Formula  Symmetry  System  Theory  Remark  Result
AgMnS2  R3m  -  RPA@PBEsol  doubtful: it includes the strain energy of another functional's geometry  formation energy from the elements -0.48 eV atom⁻¹
NbCo$_4$Ru$_5$  P4/mmm, tetragonal  -  PET-OMat-S (machine-learned potential)  -  elastic stiffness coefficient c$_{44}$ 134.2 GPa; Poisson's ratio (Voigt–Reuss–Hill average) 0.305; longitudinal sound velocity v$_l$ (polycrystalline) 5.882 km s⁻¹; shear sound speed (polycrystalline) 3.112 km s⁻¹; Debye temperature from elastic constants 440.9 K
Na2UF6  P321  -  PBEsol+U  -  magnetic moment 0.22 Bohr magnetons per atom
SrCaIrGaO$_6$  Cm, monoclinic  under uniaxial strain of -2% in the [001] direction  r2SCAN  -  magnetic moment 0.20 Bohr magnetons per atom
MoSeTe  Cm, monoclinic  -  r2SCAN  -  CBM effective mass 0.78 m0
TiNiZn$_5$  P4/mmm, tetragonal  +2.4% equibiaxial strain in (001)  r2SCAN  -  volume 14.7 Å³ per atom
KAc$_2$OsSe$_6$  Fm-3m, cubic  -  BEEF-vdW  doubtful  volume 28.7 Å³ per atom
Nb$_3$W$_4$Mo  I4/mmm, tetragonal  at 2.5 GPa  SOGGA  -  density of states N(E) averaged over approximately E$_F$ ± 0.4 eV 0.506 states/eV per atom
Mg$_2$PbHg$_4$Se$_7$  R3m, rhombohedral  -  SG4  -  formation energy from the elements -0.45 eV atom⁻¹
Ag$_3$NO$_3$Se  R3c, rhombohedral  under uniaxial strain of +1% in the [1-100] direction  PBEsol  -  volume 14.7 Å³ per atom
Mg2HfZrN4  P2/m  -  rev-vdW-DF2  doubtful  CBM effective mass 0.36 m0
MgBe2Zn3Te6  P3m1  -  SevenNet-l3i5 (machine-learned potential)  -  isotropic shear modulus μ (Hill approximation) 19.04 GPa; isotropic Young's modulus in the Voigt–Reuss–Hill (VRH) scheme 49.76 GPa; elastic stiffness coefficient c$_{11}$ 69.21 GPa; elastic stiffness coefficient c$_{12}$ 34.90 GPa; elastic stiffness coefficient c$_{13}$ 22.10 GPa; elastic stiffness coefficient c$_{33}$ 89.41 GPa
NbRuCoGa  F-43m, cubic  -  r2SCAN  -  bulk elastic modulus 217 GPa
Sn₄ReCr₃W₄  Amm2  -  PBEsol  -  density of states N(E) averaged over approximately E$_F$ ± 0.4 eV 0.501 states/eV per atom
VCrPt$_6$  P4/mmm, tetragonal  +0.75% equibiaxial strain in (001)  BEEF-vdW  -  magnetic moment 0.50 Bohr magnetons per atom
AmI$_3$ (americium(III) iodide)  P6$_3$/m, hexagonal  -  HSE06  -  maximum atom-resolved spin moment 6.078 μB
ZnSc$_4$As$_4$S  R3m, rhombohedral  [11-20] axis strained by -1.5%, remaining dimensions unchanged  HSE06  -  calculated energy gap 1.90 eV
LaTa$_2$Sn$_2$  I4/mmm, tetragonal  lattice parameters set to LaTa$_2$Ge$_2$ values  PBEsol  -  calculated energy gap 0.00 eV
AuAsF$_4$  Pmn2$_1$, orthorhombic  lattice parameters set to AgAsF$_4$ values  PBEsol  -  CBM effective mass 0.82 m0
ordered Ta$_{1.5}$Nb$_{0.5}$O$_5$  Cm, monoclinic  -  evGW@r²SCAN  -  calculated smallest valence-to-conduction band gap at the same k-point 3.820 eV
Ni$_2$AuCuIn$_2$  P3m1, trigonal  -  r2SCAN  -  density of states N(E) averaged over approximately E$_F$ ± 0.2 eV 0.455 states/eV per atom
MnFe$_3$B$_4$  C2/m, monoclinic  -  HSE06  doubtful: it includes the strain energy of another functional's geometry  relative energy vs. Pmm2 ordering 4.125 meV/atom
Cu2MnCl4  I-4  -  sX-LDA  -  CBM effective mass 0.36 m0
GeSe$_2$ (germanium(IV) selenide)  I-42d, tetragonal  -  r2SCAN  -  volume 28.2 Å³ per atom